First-principles data

Within HSE06, TiPbO3 (P63/mmc) is found to have a calculated band gap of 3.2 eV.
K3As5O9 (P31m) was studied in HSE06@PBE, where its calculated band gap equals 4.1 eV.
Within LDA, VLi7As4 (C2/c) is found to have a calculated band gap of 0.9 eV.
Within HSE06@PBE, a sheet of SnSO4 (-0.5% biaxial strain in its plane) is found to have a calculated band gap of 5.5 eV.
ordered Mg0.75Cd0.25O (Pm-3m) (-1% biaxial strain in the (111) plane) was studied in r²SCAN, where its calculated band gap equals 1.9 eV.
Within GLLB-SC, Pb2ZrTiO6 (P4/mmm) (at 2.5 GPa) is found to have a calculated band gap of 3.2 eV.
Within PBE0@PBE, GeF2 (Pnma) (-1.5% biaxial strain in the (001) plane) is found to have a calculated band gap of 6.0 eV.
Within PW91, NiMgO2 (R-3m) (+1.2% biaxial strain in the (0001) plane) is found to have a calculated band gap of 1.5 eV.